First-principles data

Within MS2, KO3Cl phase II is found to have a hole mass (harmonic mean over directions) of 2.842 m_e.